Simulation summary

compound & symmetry & case & functional & remark & substitution energy [eV] \\
\hline
trigonal Pt$_3$S$_2$Se$_4$ & P3m1 & Sb$_{S}$ center (site 1 of 2), 1 out of 8 & SevenNet-l3i5 (machine-learned potential) & doubtful: it includes the strain energy of another functional's geometry & 0.26 \\
r-TiAl$_2$ & - & Si$_{Al}$ center (next to 6 Al and 6 Ti), 1 out of 16 & SevenNet-l3i5 (machine-learned potential) & - & -0.15 \\
D019 Ti$_3$Ga & - & W$_{Ti}$ center, 1 out of 18 & DFT (r2SCAN) & - & 0.47 \\
rutile IrO$_2$ & - & F$_{O}$ center, 1 out of 16 & DFT (PBE) & - & 0.35 \\
rhombohedral ordered HgS$_{0.5}$Te$_{0.5}$ & R3m & I$_{Te}$ center, 1 out of 7 & DFT (PBEsol) & - & -0.42 \\
monoclinic MgCdZn$_6$O$_8$ & Cm & N$_{O}$ center (site 2 of 6), 1 out of 16 & DFT (PBEsol) & - & 4.69 \\
monoclinic Pt$_2$SSe$_2$Te & Cm & Cl$_{S}$ center, 1 out of 6 & DFT (r2SCAN) & doubtful: it includes the strain energy of another functional's geometry & 0.32 \\
CdI2-type MgBr$_2$ & P$\bar{3}$m1 & Se$_{Br}$ center, -0.5% (0001) epitaxial strain, dopant fraction 1/18 & MACE-MPA-0+D3(BJ) (machine-learned potential) & - & 2.02 \\
MgZnO2 & R-3m & Cu substituting for Mg, under -1.6% of biaxial strain in the (0001) plane ({111} on the underlying cubic axes), 1 in 7 & DFT (PBE) & - & 4.96 \\
rock-salt PbSe & - & Au$_{Pb}$ center, 1 out of 16 & DFT (PBE) & - & 2.31 \\
orthorhombic ordered W$_{0.5}$Mo$_{0.5}$O$_3$ & Cmcm & vanadium dopant on a W site, 1 out of 4 & PET-MAD-S 1.6 (machine-learned potential) & - & 1.57 \\
SnMoS4 & P-6m2 & Se substituting for S (next to 3 Mo), 1 in 16 & PBE+D3(BJ) & - & 0.28 \\
rhombohedral GeSb$_2$Se$_4$ & R3m & S$_{Se}$ center (next to 6 Sb), 1 out of 16 & rev-vdW-DF2 & doubtful & -0.16 \\
cubic Ba$_2$ZrTiO$_6$ & Fm$\bar{3}$m & Fe$_{Ti}$ center, 1 out of 4 & DFT (PBEsol) & - & 6.51 \\
ScTaB4 & Pmmm & Nb substituting for Sc, 1 in 4 & DFT (r2SCAN) & doubtful: it includes the strain energy of another functional's geometry & 1.04 \\
SrTiO3 & Pm & Ga substituting for Ti, 1 in 6 & DFT (PBEsol) & - & 5.67 \\
monoclinic ordered Ge$_{1.5}$Si$_{1.5}$N$_4$ & Cc & B$_{Ge}$ center (site 1 of 3), 1 out of 6 & MACE-MPA-0 (machine-learned potential) & - & -0.45 \\
triclinic Ge$_6$STe$_5$ & P1 & In$_{Ge}$ center (site 1 of 6), 1 out of 12 & DFT (PBEsol) & - & -0.04 \\
cubic Laves phase SrPt$_2$ & - & Ba$_{Sr}$ center, 1 out of 8 & DFT (r2SCAN) & - & 0.29 \\
zinc-blende ZnS & - & N$_{S}$ center, 1 out of 16 & DFT (PBE) & doubtful & 3.17 \\
orthorhombic RbGa$_3$ & F222 & Sn$_{Ga}$ center (4-fold site), 1 out of 18 & MACE-MPA-0 (machine-learned potential) & - & 0.08 \\
monoclinic ZnSiPAs & Cc & Ga$_{Si}$ center, 1 out of 8 & DFT (PBEsol) & - & 0.40 \\
trigonal In$_3$AsSb$_2$ & P3m1 & Mg$_{In}$ center (next to 1 As and 3 Sb), 1 out of 12 & DFT (PBEsol) & - & 0.02 \\
cubic Ca$_2$Nb$_2$O$_7$ & Fd$\bar{3}$m & Ta$_{Nb}$ center, 1 out of 8 & DFT (PBEsol) & doubtful & -0.62 \\